Calculated properties

1. cubic SrAlF$_6$ (space group Fm$\bar{3}$m): r2SCAN meta-GGA Al 3p orbital occupancy per atom 0.4, aluminum 3p band centre (filled states only, Fermi level at zero) -2.72 eV, F 2p orbital occupancy per atom 5.6, fluorine 2p band centre (filled states only, Fermi level at zero) -1.51 eV
2. monoclinic KNbOCl$_4$ (space group C2): r2SCAN+rVV10 K 3p orbital occupancy per atom 6.0, potassium 3p band centre (filled states only, valence band top at zero) -11.18 eV, Nb 4d orbital occupancy per atom 2.8, niobium 4d band centre (filled states only, valence band top at zero) -2.91 eV, O 2p orbital occupancy per atom 4.7, oxygen 2p band centre (filled states only, valence band top at zero) -2.60 eV
3. rhombohedral Cs$_2$Pa$_3$PuO$_{12}$ (space group R$\bar{3}$m): r2SCAN meta-GGA Cs 5p orbital occupancy per atom 5.9, cesium 5p band centre (filled states only, valence band top at zero) -6.91 eV, Pa 6d orbital occupancy per atom 1.5, protactinium 6d band centre (filled states only, valence band top at zero) -2.82 eV, Pa 5f orbital occupancy per atom 1.5, protactinium 5f band centre (filled states only, valence band top at zero) -1.56 eV
4. CmAuAl4Ge2 (space group R-3m): r2SCAN meta-GGA Cm 6d orbital occupancy per atom 2.2, occupied Cm 6d band center relative to the Fermi level -3.39 eV, Cm 5f orbital occupancy per atom 7.1, occupied Cm 5f band center relative to the Fermi level -4.14 eV, Au 5d orbital occupancy per atom 9.5, gold 5d band centre (filled states only, Fermi level at zero) -6.89 eV
5. BaLaCuO2(BO3) (space group P4bm): r2SCAN meta-GGA Ba 5p orbital occupancy per atom 5.9, barium 5p band centre (filled states only, valence band top at zero) -11.62 eV, La 5d orbital occupancy per atom 1.2, lanthanum 5d band centre (filled states only, valence band top at zero) -3.57 eV, La 4f orbital occupancy per atom 0.2, lanthanum 4f band centre (filled states only, valence band top at zero) -2.45 eV
6. monoclinic PtPoBr$_2$ (space group P2$_1$/m): r2SCAN+rVV10 Pt 5d orbital occupancy per atom 8.8, platinum 5d band centre (filled states only, valence band top at zero) -3.04 eV, Po 6p orbital occupancy per atom 3.4, polonium 6p band centre (filled states only, valence band top at zero) -3.89 eV, Br 4p orbital occupancy per atom 5.4, bromine 4p band centre (filled states only, valence band top at zero) -2.73 eV
7. monoclinic AgSn$_2$Sb$_3$ (space group Cc): r2SCAN+rVV10 Ag 4d orbital occupancy per atom 9.8, silver 4d band centre (filled states only, Fermi level at zero) -4.88 eV, Sn 5s orbital occupancy per atom 1.4, tin 5s band centre (filled states only, Fermi level at zero) -8.20 eV, Sn 5p orbital occupancy per atom 2.4, Sb 5s orbital occupancy per atom 1.7
8. tetragonal Hf$_2$ZrZn (space group P4mm): r2SCAN meta-GGA Hf 5d orbital occupancy per atom 3.1, hafnium 5d band centre (filled states only, Fermi level at zero) -1.64 eV, Zr 4d orbital occupancy per atom 3.3, zirconium 4d band centre (filled states only, Fermi level at zero) -1.49 eV, Zn 3d orbital occupancy per atom 9.9, zinc 3d band centre (filled states only, Fermi level at zero) -7.35 eV
9. CaCl2 (space group Pbca): r2SCAN meta-GGA Cl 3p orbital occupancy per atom 5.8, chlorine 3p band centre (filled states only, valence band top at zero) -1.22 eV
10. orthorhombic C$_8$H$_{12}$N$_2$NiO$_4$S (space group Pmc2$_1$): r2SCAN+rVV10 C 2p orbital occupancy per atom 2.9, carbon 2p band centre (filled states only, valence band top at zero) -4.67 eV, O 2p orbital occupancy per atom 4.9, oxygen 2p band centre (filled states only, valence band top at zero) -4.04 eV, S 3p orbital occupancy per atom 1.2, sulfur 3p band centre (filled states only, valence band top at zero) -7.22 eV
11. Sr2TiRuO6 (space group P4/mmm): r2SCAN meta-GGA Ti 3d orbital occupancy per atom 2.0, titanium 3d band centre (filled states only, Fermi level at zero) -4.81 eV, Ru 4d orbital occupancy per atom 5.9, ruthenium 4d band centre (filled states only, Fermi level at zero) -4.17 eV, O 2p orbital occupancy per atom 5.0, oxygen 2p band centre (filled states only, Fermi level at zero) -4.06 eV
12. tetragonal Ni$_4$IrGa$_5$ (space group P4/mmm): r2SCAN meta-GGA Ni 3d orbital occupancy per atom 8.9, nickel 3d band centre (filled states only, Fermi level at zero) -2.19 eV, Ir 5d orbital occupancy per atom 8.1, iridium 5d band centre (filled states only, Fermi level at zero) -3.42 eV, Ga 4s orbital occupancy per atom 1.0, gallium 4s band centre (filled states only, Fermi level at zero) -8.05 eV
13. KTlZrF6 (space group P-31c): r2SCAN meta-GGA Zr 4d orbital occupancy per atom 1.5, zirconium 4d band centre (filled states only, valence band top at zero) -3.48 eV, F 2p orbital occupancy per atom 5.6, fluorine 2p band centre (filled states only, valence band top at zero) -2.48 eV
14. hexagonal MnRuP (space group P$\bar{6}$2m): r2SCAN meta-GGA Mn 3d orbital occupancy per atom 5.5, manganese 3d band centre (filled states only, Fermi level at zero) -3.26 eV, Ru 4d orbital occupancy per atom 7.4, ruthenium 4d band centre (filled states only, Fermi level at zero) -3.03 eV, P 3p orbital occupancy per atom 3.7, phosphorus 3p band centre (filled states only, Fermi level at zero) -5.43 eV
15. rhombohedral LaSc$_2$Cu$_2$Ga$_2$ (space group R$\bar{3}$m): r2SCAN meta-GGA Cu 3d orbital occupancy per atom 9.7, copper 3d band centre (filled states only, Fermi level at zero) -3.24 eV, Ga 4s orbital occupancy per atom 1.2, gallium 4s band centre (filled states only, Fermi level at zero) -6.58 eV, Ga 4p orbital occupancy per atom 2.9, gallium 4p band centre (filled states only, Fermi level at zero) -1.96 eV
16. AuSn₂Zn (space group R3m): r2SCAN meta-GGA Au 5d orbital occupancy per atom 9.7, gold 5d band centre (filled states only, Fermi level at zero) -5.01 eV, Zn 3d orbital occupancy per atom 10, zinc 3d band centre (filled states only, Fermi level at zero) -7.67 eV, Sn 5s orbital occupancy per atom 1.7, tin 5s band centre (filled states only, Fermi level at zero) -6.79 eV
17. orthorhombic AcOsH$_5$ (space group Cmcm): r2SCAN meta-GGA Ac 6d orbital occupancy per atom 1.8, actinium 6d band centre (filled states only, valence band top at zero) -3.41 eV, Ac 5f orbital occupancy per atom 0.5, actinium 5f band centre (filled states only, valence band top at zero) -2.77 eV, Os 5d orbital occupancy per atom 7.1, osmium 5d band centre (filled states only, valence band top at zero) -1.75 eV
18. monoclinic C$_{16}$H$_{16}$ClMnN$_2$O$_3$ (space group P2$_1$): r2SCAN+rVV10 N 2p orbital occupancy per atom 3.5, nitrogen 2p band centre (filled states only, valence band top at zero) -5.37 eV, H 1s orbital occupancy per atom 0.7, hydrogen 1s band centre (filled states only, valence band top at zero) -6.42 eV, Mn 3d orbital occupancy per atom 5.0, manganese 3d band centre (filled states only, valence band top at zero) -3.03 eV
19. cubic TiMnCoPt (space group F$\bar{4}$3m): r2SCAN meta-GGA Ti 3d orbital occupancy per atom 2.9, titanium 3d band centre (filled states only, Fermi level at zero) -2.61 eV, Mn 3d orbital occupancy per atom 5.5, manganese 3d band centre (filled states only, Fermi level at zero) -3.10 eV, Co 3d orbital occupancy per atom 7.8, cobalt 3d band centre (filled states only, Fermi level at zero) -2.42 eV
20. tetragonal Ba$_2$Pt$_4$In$_3$Bi (space group P$\bar{4}$m2): r2SCAN meta-GGA In 5p orbital occupancy per atom 2.1, indium 5p band centre (filled states only, Fermi level at zero) -2.94 eV, Bi 6s orbital occupancy per atom 1.8, bismuth 6s band centre (filled states only, Fermi level at zero) -11.19 eV, Bi 6p orbital occupancy per atom 3.4, bismuth 6p band centre (filled states only, Fermi level at zero) -3.33 eV
21. orthorhombic ordered SrIn$_{0.5}$Ga$_{1.5}$ (space group Fmmm): r2SCAN meta-GGA Ga 4p orbital occupancy per atom 2.6, gallium 4p band centre (filled states only, Fermi level at zero) -2.11 eV
22. cubic Au$_4$Si (space group Im$\bar{3}$m): r2SCAN meta-GGA Au 5d orbital occupancy per atom 9.7, gold 5d band centre (filled states only, Fermi level at zero) -4.26 eV, Si 3p orbital occupancy per atom 3.4, silicon 3p band centre (filled states only, Fermi level at zero) -4.25 eV
23. monoclinic Li$_2$PoS$_3$ (space group P2$_1$/c): r2SCAN meta-GGA Po 6p orbital occupancy per atom 2.9, S 3p orbital occupancy per atom 4.9, sulfur 3p band centre (filled states only, valence band top at zero) -1.85 eV
24. tetragonal Cr$_2$Pd$_9$Ag (space group P4/mmm): r2SCAN meta-GGA Cr 3d orbital occupancy per atom 4.8, chromium 3d band centre (filled states only, Fermi level at zero) -1.82 eV, Pd 4d orbital occupancy per atom 9.3, palladium 4d band centre (filled states only, Fermi level at zero) -2.63 eV, Ag 4d orbital occupancy per atom 9.8, silver 4d band centre (filled states only, Fermi level at zero) -4.27 eV